{"formula": "triclinic In4PtPd7", "sg": "P-1, triclinic", "xc": "vdW-DF-cx", "remark": "doubtful: it includes the strain energy of another functional's geometry", "mixing energy relative to Pd2In and Pt2In in the C2/m structure [meV per atom]": 1.122}